Simulation summary

intermetallic YScZr in I4mm, tetragonal
functional: PBEsol
D(E) averaged from about 0.2 eV below to about 0.2 eV above E_F: 1.501 states/eV per atom
average v_F: 2.373 10⁵ m/s
G_VRH: 28.03 GPa
Young's modulus E in the Hill approximation: 72.42 GPa
elastic stiffness c11: 107.7 GPa
elastic stiffness c12: 17.50 GPa

iron(II) telluride in Fm-3m, cubic
functional: rVV10
remark: not the ground state
D(E) averaged from about 0.2 eV below to about 0.2 eV above E_F: 2.618 states/eV per atom
average v_F: 1.850 10⁵ m/s
spin polarization near the Fermi level: -80.33 %
largest local magnetic moment (spin contribution): 2.744 μB
experiment: FeTe (P4/nmm): ordered moment = 2.3 μB (for Fe, approximate)

NiPSe in P3m1
functional: LDA
D(E) averaged from about 0.2 eV below to about 0.2 eV above E_F: 0.413 states/eV per atom
average v_F: 6.833 10⁵ m/s

SnBeGe2P4 in I-4, tetragonal
functional: LDA
D(E) averaged from about 0.2 eV below to about 0.2 eV above E_F: 0.501 states/eV per atom